Computed values

rev-vdW-DF2//r2SCAN+rVV10 run on B2H6 adsorption on clean P6_3mc ZnO(10-10), coverage 0.75 per nm², reacted: 1 of its B on 1 O, 1 of its H on 1 Zn, 1 of its B on 1 Zn, rearranged, and in the adsorbate 1 B-H bond opened (remark: not checked against measurements; other products may be lower) finished: reactive adsorption energy from the gas (negative if exothermic) = -1.56 eV
HSE06-D3//r2SCAN+rVV10 run on CF2 adsorbed on bare tetragonal SrTiO3(001), TiO2-ended, coverage 0.83 per nm², reacted: split into CF (on O and Ti) and F (on Sr and Ti), 1 C-F bond opened (remark: not checked against measurements; the real surface's reconstruction is left out; other products may be lower) finished: reactive adsorption energy from the gas (negative if exothermic) = -3.50 eV
r2SCAN+rVV10 run on Si2H6 on pristine rutile-type TiO2(110), coverage 0.87 per nm², reacted: split into 2 × SiH3 (on O), 1 Si-Si bond opened (remark: not checked against measurements; electrons probably enter the slab's conduction band, so it's sensitive to the cell and method; depends on the slab's thickness; other products may be lower) finished: reactive adsorption energy from the gas (negative if exothermic) = -2.58 eV
rev-vdW-DF2 run on SiH2(NHtBu)2 adsorbed on W(110), with half a layer of O in threefold hollows (2×1), coverage 0.59 per nm², reacted: split into SiC8H21N2 (on O) and H (on W), 1 Si-H bond opened (remark: not checked against measurements; other products may be lower) finished: reactive adsorption energy from the gas (negative if exothermic) = -1.93 eV
ωB97M-V//r2SCAN+rVV10 run on SiH2(NHtBu)2 adsorbed on Ge(100)-(2×1), with one OH and one H on each dimer, and every OH on the same side of the row, coverage 0.39 per nm², reacted: split into SiC8H22N2O (with OH from the surface, unbound) and H (on Ge), 1 Si-H bond opened (remark: not checked against measurements; other products may be lower) finished: reactive adsorption energy from the gas (negative if exothermic) = -1.72 eV
rev-vdW-DF2//r2SCAN+rVV10 run on SiH3(NMe2) adsorbed on fluorinated rutile SnO2(110), with 4.7 terminal F and 4.7 bridging F per nm², coverage 0.78 per nm², reacted: its Si on 2 F, rearranged, and in the adsorbate 1 Si-H bond opened and 1 N-H bond formed (remark: not checked against measurements; electrons probably enter the slab's conduction band, so it's sensitive to the cell and method; depends on the slab's thickness; other products may be lower) finished: reactive adsorption energy from the gas (negative if exothermic) = -3.63 eV
ωB97M-V//r2SCAN+rVV10 run on O3 on zinc-blende ZnS(110) covered by one H2S per top-layer Zn, one third dissociated to SH + H, coverage 0.82 per nm², reacted: split into O2H (with H from the surface, on S) and SOH (with SH from the surface, on Zn), 1 O-O bond opened (remark: not checked against measurements; other products may be lower) finished: reactive adsorption energy from the gas (negative if exothermic) = -3.95 eV
ωB97M-V//r2SCAN+rVV10 run on InMe3 adsorbed on GaN(10-10), with one F on each top Ga and one H on each top N, coverage 1.01 per nm², reacted: split into InC2H6F (with F from the surface, on F) and CH3 (on Ga), 1 In-C bond opened (remark: not checked against measurements; other products may be lower) finished: reactive adsorption energy from the gas (negative if exothermic) = -1.95 eV
rev-vdW-DF2//r2SCAN+rVV10 run on NH2/diamond(111) with 1 ML of H atop the surface C atoms, coverage 1.14 per nm², reacted: NH3 (with H from the surface, unbound) (remark: not checked against measurements; other products may be lower) finished: reactive adsorption energy from the gas (negative if exothermic) = -0.70 eV
ωB97M-V//r2SCAN+rVV10 run on acetic acid adsorbed on amorphous Si3N4 with 4.3 F and 4.3 NH per nm², coverage 0.86 per nm², reacted: split into C2H3O2 (on Si) and H (on N), 1 O-H bond opened (remark: not checked against measurements; one small patch, and a learned potential made the glass; the surface is metastable, as it has a lower form; other products may be lower) finished: reactive adsorption energy from the gas (negative if exothermic) = -0.95 eV
rev-vdW-DF2 run on NbCl5 adsorbed on bare CoSi2(111), ending in a Si-Co-Si trilayer, coverage 0.91 per nm², reacted: split into NbCl3 (on Co and Si) and 2 × Cl (on Si), 2 Nb-Cl bonds opened (remark: not checked against measurements; other products may be lower) finished: reactive adsorption energy from the gas (negative if exothermic) = -2.57 eV
rev-vdW-DF2//r2SCAN+rVV10 run on HCOOH adsorbed on aminated monoclinic HfO2(001), with 3.8 bridging NH2 and 3.8 bridging OH per nm², coverage 0.95 per nm², reacted: split into CHO2 (on Hf) and H (on N), 1 O-H bond opened (remark: not checked against measurements; the surface is metastable, as it has a lower form; other products may be lower) finished: reactive adsorption energy from the gas (negative if exothermic) = -1.59 eV
r2SCAN+rVV10 run on NF3 adsorbed on Si(100)-(2×1), with one F on each dimer atom, coverage 0.85 per nm², reacted: split into N (on Si) and 3 × F (on Si), 3 F-N bonds opened (remark: not checked against measurements; other products may be lower) finished: reactive adsorption energy from the gas (negative if exothermic) = -12.57 eV
rev-vdW-DF2//r2SCAN+rVV10 run on InMe3 adsorbed on chlorinated α-Al2O3(0001), with 5.1 terminal Cl and 5.1 bridging OH per nm², coverage 0.73 per nm², reacted: split into InC2H6Cl (with Cl from the surface, on Cl) and CH3 (on Al), 1 In-C bond opened (remark: not checked against measurements; other products may be lower) finished: reactive adsorption energy from the gas (negative if exothermic) = -0.91 eV
rev-vdW-DF2//r2SCAN+rVV10 run on AlEt3 adsorbed on Si0.5Ge0.5(100)-(2×1), with one Cl on each dimer atom, coverage 0.82 per nm², reacted: split into AlC4H10Cl (with Cl from the surface, unbound) and C2H5 (on Si), 1 Al-C bond opened (remark: not checked against measurements; one random arrangement of the alloy; counts from the monomer, though the vapour can be largely dimers; other products may be lower) finished: reactive adsorption energy from the gas (negative if exothermic) = -1.71 eV
rev-vdW-DF2 run on adsorption of MoCl5 on Ta-terminated θ-TaN(0001) (bare), coverage 1.12 per nm², reacted: split into MoCl2 (on Ta) and 3 × Cl (on Ta), 3 Mo-Cl bonds opened (remark: the same calculation in r2SCAN+rVV10 missed its lab check; the surface is metastable, as it has a lower form) finished: reactive adsorption energy from the gas (negative if exothermic) = -9.82 eV
ωB97M-V//r2SCAN+rVV10 run on NF3 on clean In0.5Ga0.5As(110), coverage 0.69 per nm², reacted: split into NF2 (on As) and F (on Ga and In), 1 F-N bond opened (remark: the same calculation in r2SCAN+rVV10 missed its lab check; the alloy is an ordered stand-in; other products may be lower) finished: reactive adsorption energy from the gas (negative if exothermic) = -2.41 eV
r2SCAN+rVV10 run on HBr on clean GaSb(110), coverage 0.63 per nm², reacted: split into Br (on Ga) and H (on Sb), 1 Br-H bond opened (remark: this method missed its lab check; other products may be lower) finished: reactive adsorption energy from the gas (negative if exothermic) = -1.08 eV
HSE06-D3//r2SCAN+rVV10 run on Hf(NMe2)4 adsorbed on bare rutile GeO2(110), coverage 0.93 per nm², reacted: split into HfC6H18N3 (on Ge and O) and C2H6N (on Ge), 1 Hf-N bond opened (remark: not checked against measurements; depends on the slab's thickness; other products may be lower) finished: reactive adsorption energy from the gas (negative if exothermic) = -4.60 eV
ωB97M-V//r2SCAN+rVV10 run on O2 adsorbed on α-cristobalite SiO2(101) with 4.9 Si-H per nm², coverage 0.61 per nm², reacted: O2H (with H from the surface, on Si) (remark: not checked against measurements; other products may be lower) finished: reactive adsorption energy from the gas (negative if exothermic) = -2.55 eV
r2SCAN+rVV10 run on H2O2 on clean Cu2O(111), coverage 0.81 per nm², reacted: split into 2 × OH (on Cu), 1 O-O bond opened (remark: other products may be lower) finished: reactive adsorption energy from the gas (negative if exothermic) = -3.52 eV
vdW-DF2 run on CoCp2 adsorbed on bare Ta(110), coverage 0.81 per nm², reacted: split into CoC10H9 (on Ta) and H (on Ta), 3 Co-C and 2 C-H bonds opened and 1 Co-H bond formed (remark: the same calculation in r2SCAN+rVV10 missed its lab check; other products may be lower) finished: reactive adsorption energy from the gas (negative if exothermic) = -3.09 eV
rev-vdW-DF2 run on MoO2Cl2 + bare WC(0001) (W-terminated) system, coverage 1.14 per nm², reacted: split into MoCl (on W), 2 × O (on W) and Cl (on W), 2 Mo-O and 1 Mo-Cl bonds opened (remark: the same calculation in r2SCAN+rVV10 missed its lab check; other products may be lower) finished: reactive adsorption energy from the gas (negative if exothermic) = -6.04 eV
ωB97M-V//r2SCAN+rVV10 run on Hf(NEtMe)4 adsorbed on hydroxylated β-Ga2O3(010), with 5.8 terminal OH and 5.8 bridging OH per nm², coverage 0.49 per nm², reacted: HfC12H34N4 (with H2 from the surface, on O) (remark: not checked against measurements; other products may be lower) finished: reactive adsorption energy from the gas (negative if exothermic) = -3.29 eV